Computed values

Calculations on a Zn atom (bonded to 4 O; 2.54 Å from the defect) at interstitial H (charge -1; as a hydroxyl; nearest metals Zn at 2.4 Å, Zn at 2.4 Å, Zn at 2.5 Å, Zn at 2.6 Å and Zn at 2.6 Å) in amorphous InZnO_x (In/Zn = 1/5) with DFT-r2SCAN (remark: not checked against measurements; a learned potential made the glass; it may ionize in a larger cell; metals trap two of the electrons, and in HSE06 such forms are almost never as stable as charge +1; includes a lasting rearrangement of the glass; without the cell's charged background, about 0.2 eV higher per unit of positive charge; with the core hole its sign may differ) yield a Zn 1s BE shift (initial state only) vs. mean Zn BE of the defect-free film of 0.26 eV and an initial-state Zn 1s core-level binding energy shift relative to the same atom in the defect-free structure of 0.12 eV. With DFT-r2SCAN, we obtain for a Zn atom (bonded to 4 O and 1 H; to 4 O without the defect; 1.84 Å from the defect) at an O vacancy holding one H (charge -1; as H on metal; the missing O was bonded to 3 In and 1 Zn; nearest metals In at 1.9 Å, In at 2.1 Å, In at 2.6 Å, Zn at 2.7 Å and In at 2.9 Å) in amorphous InZnO_x (In/Zn = 2/1) (remark: not checked against measurements; a learned potential made the glass; it may ionize in a larger cell; metals trap two of the electrons, and in HSE06 such forms are almost never as stable as charge +1; without the cell's charged background, about 0.2 eV higher per unit of positive charge; with the core hole its sign may differ) a Zn 1s BE shift (initial state only) vs. mean Zn BE of the defect-free film of 0.43 eV and an initial-state Zn 1s core-level binding energy shift relative to the same atom in the defect-free structure of -0.19 eV. With DFT-r2SCAN, we obtain for a Zn atom (bonded to 3 O; to 4 O without the defect; 2.32 Å from the defect) at interstitial H (charge -1; as a hydroxyl; nearest metals Zn at 2.3 Å, Zn at 2.3 Å, Zn at 2.6 Å, Zn at 2.7 Å and In at 2.8 Å) in a-InGaZnO (In:Ga:Zn = 1:3:6) (remark: not checked against measurements; a learned potential made the glass; metals trap two of the electrons, and in HSE06 such forms are almost never as stable as charge +1; without the cell's charged background, about 0.2 eV higher per unit of positive charge; with the core hole its sign may differ) a Zn 1s BE shift (initial state only) vs. mean Zn BE of the defect-free film of 0.68 eV and an initial-state Zn 1s core-level binding energy shift relative to the same atom in the defect-free structure of 0.90 eV. With DFT-r2SCAN, we obtain for a Zn atom (bonded to 4 O; 3.27 Å from the defect) at an O vacancy with one H 3.9 Å away (charge -1; as H on metal; the missing O was bonded to 4 Zn; the metals nearest to the vacant site are Zn at 1.6 Å, Zn at 1.8 Å, Zn at 1.9 Å, Zn at 2.1 Å and Zn at 2.9 Å) in amorphous Ga-Zn oxide (Ga:Zn = 1:2) (remark: not checked against measurements; a learned potential made the glass; it may ionize in a larger cell; metals trap two of the electrons, and in HSE06 such forms are almost never as stable as charge +1; without the cell's charged background, about 0.2 eV higher per unit of positive charge; with the core hole its sign may differ) a Zn 1s BE shift (initial state only) vs. mean Zn BE of the defect-free film of -0.65 eV and an initial-state Zn 1s core-level binding energy shift relative to the same atom in the defect-free structure of -0.34 eV. With DFT-r2SCAN, we obtain for a Zn atom (neighbours O at 1.95, 1.98 and 2.02 Å; H at 1.75 Å; nearest metal Zn at 3.11 Å; 1.75 Å from the defect) at interstitial H (charge -1; as H on metal; nearest metals Zn at 1.7 Å, In at 1.9 Å, Zn at 2.9 Å, Zn at 3.4 Å and Ga at 3.5 Å) in a-InGaZnO (In:Ga:Zn = 2:1:3) (remark: not checked against measurements; a learned potential made the glass; usually not the lowest form at this charge; includes a lasting rearrangement of the glass; without the cell's charged background, about 0.2 eV higher per unit of positive charge; with the core hole its sign may differ) a Zn 1s BE shift (initial state only) vs. mean Zn BE of the defect-free film of 0.83 eV and an initial-state Zn 1s core-level binding energy shift relative to the same atom in the defect-free structure of 0.52 eV. With DFT-r2SCAN, we obtain for a Zn atom (with a share of the trapped electrons; neighbours O at 1.87, 2.13 and 2.18 Å; nearest metal Ga at 2.48 Å; 1.41 Å from the defect) at an O vacancy (charge 0; the missing O was bonded to 1 Ga and 2 Zn; nearest metals Zn at 1.4 Å, Ga at 1.7 Å, Zn at 1.9 Å, Ga at 3.1 Å and Ga at 3.4 Å) in amorphous Ga-Zn oxide (Ga:Zn = 1:1) (remark: not checked against measurements; a learned potential made the glass; with the core hole its sign may differ) a Zn 1s BE shift (initial state only) vs. mean Zn BE of the defect-free film of 1.11 eV and an initial-state Zn 1s core-level binding energy shift relative to the same atom in the defect-free structure of 1.06 eV. Calculations on a Zn atom (bonded to 4 O; 2.45 Å from the defect) at interstitial H (charge +1; as a hydroxyl; nearest metals Zn at 2.4 Å, Zn at 2.5 Å, Zn at 2.5 Å, Zn at 2.6 Å and Zn at 2.8 Å) in amorphous Ga-Zn oxide (Ga:Zn = 1:5) with DFT-r2SCAN (remark: not checked against measurements; a learned potential made the glass; includes a lasting rearrangement of the glass; without the cell's charged background, about 0.2 eV higher per unit of positive charge; with the core hole its sign may differ) yield a Zn 1s BE shift (initial state only) vs. mean Zn BE of the defect-free film of 0.32 eV and an initial-state Zn 1s core-level binding energy shift relative to the same atom in the defect-free structure of 0.32 eV.